Calculated properties

When an O atom (of a hydroxyl; neighbours Zn at 1.99 Å (which has 4 O), Zn at 2.01 Å (4 O), Zn at 2.03 Å (5 O); H at 0.985 Å; 0.99 Å from the defect) at interstitial H (charge +1; as a hydroxyl; nearest metals Zn at 2.4 Å, Zn at 2.4 Å, Zn at 2.4 Å, Ga at 2.6 Å and Zn at 2.8 Å) in non-crystalline Ga-Zn oxide of metal composition Ga:Zn = 1:2 (broadening of 1 eV, energy axis shifted so the ZnO peak matches experiment) is calculated with r2SCAN with a full core hole (remark: such values missed their lab check; a learned potential made the glass; includes a lasting rearrangement of the glass), the O K-edge absorption threshold (taken at a cross-section of 0.25 Mb) is 533.97 eV, the O K-edge XAS centroid (528–548 eV) is 539.86 eV, the oxygen K-edge absorption peak energy (1st of 2 peaks) is 538.1 eV and the O K-edge absorption peak energy (2nd of 2 peaks) is 542.7 eV.

We ran r2SCAN with half a core hole on an O atom (neighbours Ga at 1.82 Å (which has 4 O), Ga at 1.85 Å (4 O), Ga at 1.97 Å (6 O)) in non-crystalline In–Ga–Zn oxide with [In]:[Ga]:[Zn] = 1:4:1 (no defects, quench #8, broadening = 1 eV, energy calibrated to expt. ZnO peak) (remark: such values missed their lab check; a learned potential made the glass) and found that its O K-edge absorption threshold (taken at a cross-section of 0.25 Mb) is 533.05 eV, its O K-edge XAS centroid (528–548 eV) is 539.34 eV, its oxygen K-edge absorption peak energy (1st of 4 peaks) is 535.1 eV, its O K-edge absorption peak energy (2nd of 4 peaks) is 538.0 eV, its O K-edge XAS peak energy E_peak (3rd of 4) is 540.3 eV and its location of the 4th of 4 maxima in the O K-edge absorption cross-section is 541.8 eV.

When an O atom (neighbours Ga at 1.89 Å (which has 4 O), Zn at 2.00 Å (4 O), In at 2.15 Å (5 O), Zn at 2.16 Å (3 O); 2.4 Å from the defect) at an O vacancy (charge 0; the missing O was bonded to 1 Ga and 3 Zn; nearest metals Zn at 1.5 Å, Ga at 2.2 Å, Zn at 2.4 Å, Zn at 2.6 Å and Ga at 3.1 Å) in non-crystalline In–Ga–Zn oxide with [In]:[Ga]:[Zn] = 1:3:6 (broadening of 1 eV, energy axis shifted so the ZnO peak matches experiment) is calculated with r2SCAN with half a core hole (remark: such values missed their lab check; a learned potential made the glass; it may ionize in a larger cell), the O K-edge absorption threshold (taken at a cross-section of 0.25 Mb) is 531.30 eV, the O K-edge XAS centroid (528–548 eV) is 538.59 eV, the oxygen K-edge absorption peak energy (1st of 3 peaks) is 534.1 eV, the O K-edge absorption peak energy (2nd of 3 peaks) is 535.3 eV and the O K-edge XAS peak energy E_peak (3rd of 3) is 542.2 eV.

We ran LAK with a full core hole on r2SCAN geometries on an O atom (neighbours Ga at 1.83 Å (which has 4 O), Ga at 1.91 Å (5 O), Zn at 2.03 Å (5 O)) in amorphous Ga-Zn oxide (Ga:Zn = 5:1) (defect-free, quenched sample 6, 1 eV broadening, energy scale calibrated to ZnO's measured peak) (remark: such values missed their lab check; a learned potential made the glass) and found that its O K-edge absorption threshold (taken at a cross-section of 0.25 Mb) is 532.07 eV, its O K-edge XAS centroid (528–548 eV) is 538.62 eV, its oxygen K-edge absorption peak energy (1st of 3 peaks) is 533.7 eV, its O K-edge absorption peak energy (2nd of 3 peaks) is 537.5 eV and its O K-edge XAS peak energy E_peak (3rd of 3) is 541.2 eV.

We ran LAK with a full core hole on r2SCAN geometries on an O atom (neighbours Ga at 1.89 Å (which has 4 O), Ga at 1.93 Å (4 O), In at 2.17 Å (5 O), In at 2.56 Å (5 O); 1.69 Å from the defect) at an O vacancy (charge +2; the missing O was bonded to 3 In and 1 Ga; nearest metals In at 2.1 Å, Ga at 2.1 Å, In at 2.4 Å, In at 2.7 Å and Ga at 3.1 Å) in non-crystalline In-Ga oxide of metal composition In:Ga = 2:1 (broadening of 1 eV, energy axis shifted so the ZnO peak matches experiment) (remark: such values missed their lab check; a learned potential made the glass) and found that its O K-edge absorption threshold (taken at a cross-section of 0.25 Mb) is 532.51 eV, its O K-edge XAS centroid (528–548 eV) is 538.54 eV, its oxygen K-edge absorption peak energy (1st of 3 peaks) is 534.5 eV, its O K-edge absorption peak energy (2nd of 3 peaks) is 536.7 eV and its O K-edge XAS peak energy E_peak (3rd of 3) is 546.1 eV.

When an O atom (neighbours Zn at 1.90 Å (which has 3 O), Zn at 1.91 Å (3 O), Zn at 1.98 Å (5 O), In at 2.23 Å (5 O); 3.08 Å from the defect) at an O vacancy (charge +2; the missing O was bonded to 4 Zn; nearest metals Zn at 2.5 Å, Zn at 2.6 Å, Zn at 2.6 Å, Zn at 2.9 Å and Zn at 3.0 Å) in non-crystalline In–Ga–Zn oxide with [In]:[Ga]:[Zn] = 5:1:6 (broadening of 1 eV, energy axis shifted so the ZnO peak matches experiment) is calculated with r2SCAN with a full core hole (remark: such values missed their lab check; a learned potential made the glass), the O K-edge absorption threshold (taken at a cross-section of 0.25 Mb) is 531.68 eV, the O K-edge XAS centroid (528–548 eV) is 538.98 eV, the oxygen K-edge absorption peak energy (1st of 4 peaks) is 532.7 eV, the O K-edge absorption peak energy (2nd of 4 peaks) is 536.6 eV, the O K-edge XAS peak energy E_peak (3rd of 4) is 539.9 eV and the location of the 4th of 4 maxima in the O K-edge absorption cross-section is 544.5 eV.

We ran r2SCAN with a full core hole on an O atom (neighbours Ga at 1.82 Å (which has 4 O), Zn at 2.03 Å (4 O), In at 2.10 Å (6 O)) in melt-quenched amorphous InGaZnO4 (quench rate 3 K/ps) (no defects, quench #5, broadening = 1 eV, energy calibrated to expt. ZnO peak) (remark: such values missed their lab check; a learned potential made the glass) and found that its O K-edge absorption threshold (taken at a cross-section of 0.25 Mb) is 532.25 eV, its O K-edge XAS centroid (528–548 eV) is 538.42 eV, its oxygen K-edge absorption peak energy (1st of 2 peaks) is 534.1 eV and its O K-edge absorption peak energy (2nd of 2 peaks) is 538.6 eV.

When an O atom (of a hydroxyl; neighbours Zn at 1.96 Å (which has 4 O), In at 2.30 Å (6 O), In at 2.30 Å (5 O); H at 0.975 Å; 0.98 Å from the defect) at interstitial H (charge +1; as a hydroxyl; nearest metals In at 2.6 Å, Zn at 2.6 Å, In at 2.7 Å, In at 2.7 Å and In at 3.0 Å) in non-crystalline In-Zn oxide of metal composition In:Zn = 2:1 (broadening of 1 eV, energy axis shifted so the ZnO peak matches experiment) is calculated with LAK with a full core hole on r2SCAN geometries (remark: such values missed their lab check; a learned potential made the glass; includes a lasting rearrangement of the glass), the O K-edge absorption threshold (taken at a cross-section of 0.25 Mb) is 533.35 eV, the O K-edge XAS centroid (528–548 eV) is 539.67 eV, the oxygen K-edge absorption peak energy (1st of 4 peaks) is 536.0 eV, the O K-edge absorption peak energy (2nd of 4 peaks) is 542.2 eV, the O K-edge XAS peak energy E_peak (3rd of 4) is 544.4 eV and the location of the 4th of 4 maxima in the O K-edge absorption cross-section is 547.2 eV.

When an O atom (neighbours In at 2.13 Å (which has 6 O), In at 2.14 Å (5 O), In at 2.19 Å (6 O), In at 2.20 Å (7 O)) in amorphous In-Ga oxide (In:Ga = 3:1) (defect-free, quenched sample 7, 1 eV broadening, energy scale calibrated to ZnO's measured peak) is calculated with r2SCAN with half a core hole (remark: such values missed their lab check; a learned potential made the glass), the O K-edge absorption threshold (taken at a cross-section of 0.25 Mb) is 531.65 eV, the O K-edge XAS centroid (528–548 eV) is 538.59 eV, the oxygen K-edge absorption peak energy (1st of 3 peaks) is 533.6 eV, the O K-edge absorption peak energy (2nd of 3 peaks) is 537.9 eV and the O K-edge XAS peak energy E_peak (3rd of 3) is 542.0 eV.

We ran r2SCAN with half a core hole on an O atom (neighbours In at 2.00 Å (which has 5 O), In at 2.09 Å (5 O), In at 2.12 Å (6 O)) in non-crystalline In–Ga–Zn oxide with [In]:[Ga]:[Zn] = 10:1:1 (no defects, quench #7, broadening = 1 eV, energy calibrated to expt. ZnO peak) (remark: such values missed their lab check; a learned potential made the glass) and found that its O K-edge absorption threshold (taken at a cross-section of 0.25 Mb) is 531.20 eV, its O K-edge XAS centroid (528–548 eV) is 538.63 eV, its oxygen K-edge absorption peak energy (1st of 4 peaks) is 533.1 eV, its O K-edge absorption peak energy (2nd of 4 peaks) is 536.9 eV, its O K-edge XAS peak energy E_peak (3rd of 4) is 542.0 eV and its location of the 4th of 4 maxima in the O K-edge absorption cross-section is 544.1 eV.

We ran r2SCAN with half a core hole on the mean spectrum of 8 random O atoms in amorphous In-Ga oxide (In:Ga = 1:5) (defect-free, quenched sample 6, 1 eV broadening, energy scale calibrated to ZnO's measured peak) (remark: such values missed their lab check; a learned potential made the glass) and found that its O K-edge absorption threshold (taken at a cross-section of 0.25 Mb) is 532.72 eV, its O K-edge XAS centroid (528–548 eV) is 539.14 eV and its X-ray energy at which the O K-edge absorption has its only peak is 537.5 eV.

We ran r2SCAN with a full core hole on an O atom (neighbours Zn at 2.04 Å (which has 4 O), In at 2.06 Å (4 O), In at 2.13 Å (4 O); 1.87 Å from the defect) at an O vacancy (charge +2; the missing O was bonded to 4 In; nearest metals In at 2.1 Å, In at 2.2 Å, In at 2.4 Å, In at 2.8 Å and Zn at 3.0 Å) in amorphous In-Zn oxide (In:Zn = 1:2) (1 eV broadening, energy scale calibrated to ZnO's measured peak) (remark: such values missed their lab check; a learned potential made the glass; includes a lasting rearrangement of the glass) and found that its O K-edge absorption threshold (taken at a cross-section of 0.25 Mb) is 531.15 eV, its O K-edge XAS centroid (528–548 eV) is 538.36 eV, its oxygen K-edge absorption peak energy (1st of 3 peaks) is 532.4 eV, its O K-edge absorption peak energy (2nd of 3 peaks) is 537.0 eV and its O K-edge XAS peak energy E_peak (3rd of 3) is 545.5 eV.